DFT results

V2O3F (Pc) by PBE+U -> net spin moment 0.50 Bohr magnetons per atom
HoCrO4 (I41/amd) by PBE (remark: 4f moments left out) -> maximum local magnetic moment 0.74 μB, μ_0M_s 0.15 T, magnitude of the spin polarisation P at the Fermi energy 100 %, FM stabilisation energy against the most favourable competing order 14 meV per magnetic atom
Ca₂Fe₂O₅ (#62) by r2SCAN+U -> maximum local magnetic moment 3.89 μB, μ_0M_s 0.00 T, FM stabilisation energy against the most favourable competing order -234 meV per magnetic atom [observed: ordered moment = 4.5 μB (for Fe, 4.2 K)]
NaLi₂MgAlS₄ (#4) by r2SCANh -> calculated direct band gap 5.04 eV, volumetric mass density 1.90 g/cm³, formation energy with respect to competing phases 23 meV/atom
K₂OsO₄ (#189) by HSE06 -> formation energy from the elements -1.38 eV per atom
BaCuSb (P63/mmc) by HSE06 -> calculated band gap 0.17 eV
LuThPt₂ (#59) by LDA -> net spin moment 0.00 Bohr magnetons per atom
KCuSe (#194), gap: HSE06, wavelength: 808, thickness: 500 by r2SCAN with independent particles and HSE06's gap, at long wavelengths -> static refractive index in the independent-particle approximation 2.40, long-wavelength birefringence in the independent-particle approximation 0.553
Hg₃S₂Cl₂ (#12) by HSE06 -> calculated band gap 3.07 eV [observed: Hg3S2Cl2 (I213): band gap = 2.56 eV (indirect)]
SrCa₂SnS₄ (#10) by PBEsol -> formation energy from the elements -1.74 eV per atom
YNiSi₂ (#63) by PBEsol -> net spin moment 0.00 Bohr magnetons per atom
KCuH₂ (#71) by AFQMC on cohesion (against r2SCAN) -> AFQMC correction to E_coh -0.09 eV per atom
La2HgMnO6 (P21/c) by PBE -> maximum local magnetic moment 2.42 μB, μ_0M_s 0.00 T, FM stabilisation energy against the most favourable competing order -1 meV per magnetic atom
rutile IrO₂ by r2SCANh -> formation energy from the elements -0.92 eV per atom [observed: formation enthalpy = -241.5 kJ/mol (298 K)]
Cs₂AgPdCl₅ (#123) by r2SCAN -> volumetric mass density 4.04 g/cm³, formation energy with respect to competing phases -13 meV/atom, atomisation energy per atom 3.09 eV per atom
Ag₂BiTeI₃ (#6) by r2SCAN with spin-orbit coupling -> energy gap from the r2SCAN meta-GGA with spin-orbit interaction 0.98 eV